Calculated properties

[r²SCAN+U+rVV10] tetragonal rubidium lithium iron chloride Rb2LiFeCl6 (space group P4/mbm, No. 127): calculated energy gap = 0.36 eV
[r²SCAN+rVV10] orthorhombic magnesium selenide MgSe2 (space group Pnnm, No. 58): magnetic moment = 0.00 μB per atom
[r²SCAN+rVV10] cubic Cs2NiFe(CN)6 (space group Fm-3m, No. 225): magnetic moment = 0.12 μB per atom
[G₀W₀@r²SCAN, before the exciton] NaLiO (space group P4/nmm): calculated G0W0 band gap without excitonic effects = 6.72 eV
[r²SCAN+D4] cubic mercury fluoride Hg3F2 (space group Pa-3, No. 205): magnetic moment = 0.00 μB per atom
[r²SCAN+D4] monoclinic Nb2TeSeBr6 (space group P2, No. 3): mean atomic volume = 29.9 Å3/atom
[r²SCAN] hexagonal thallium iron oxide TlFeO3 (space group P63/mmc, No. 194): calculated energy gap = 0.59 eV
[r²SCAN+rVV10] monoclinic potassium thallium bismuth chloride K2TlBiCl6 (space group P21/c, No. 14): mean atomic volume = 31.0 Å3/atom